gaseous BiMe2(NCO) was studied in PBE0-D3(BJ), where its r(Bi-C) between the central atom and the ligand equals 2.235 Å, its r(Bi-N) between the central atom and the ligand equals 2.156 Å, its q_IAO of the central Bi equals 0.96 e and its QTAIM charge on the central Bi equals 1.22 e.
Within PBE0-D3(BJ), gaseous BiPh3 is found to have a r(Bi-C) between the central atom and the ligand of 2.240 Å, a q_IAO of the central Bi of 0.71 e and a QTAIM charge on the central Bi of 1.02 e.